formula & space group & theory & mean density of states in a window of roughly ±0.2 eV centred on E$_{F}$ [states/eV per atom] \\
\hline
TiRu$_{4}$Zn$_{2}$Ge & P4/mmm & HSE06 & 0.649 \\